Simulation summary

| Compound | Symmetry | Case | Method | Remark | Result |
|---|---|---|---|---|---|
| In3PAs2 | I-4m2 | - | PET-OMAD-S (machine-learned potential) | - | elastic tensor component C44 35.82 GPa; polycrystalline Poisson's ratio ν (Hill average) 0.294; HV (empirical estimate) 4.027 GPa; longitudinal wave speed cL in a polycrystal 4.143 km/s; S-wave velocity of the polycrystalline material 2.237 km/s; Debye temperature from elastic wave velocities 246.9 K |
| Li2TaNbO6 | R3 | +2% uniaxial strain along [0001], other dimensions held | PBE | doubtful | conduction-band effective mass 1.54 mₑ |
| ordered Hg0.5Zn0.5S | P6_3mc | - | PBE+D3(BJ) | - | ΔHf -0.5 eV per atom |
| ordered In0.25Ga0.75N | Cm | - | GFN1-xTB (tight binding) | - | volume 14 Å3/atom |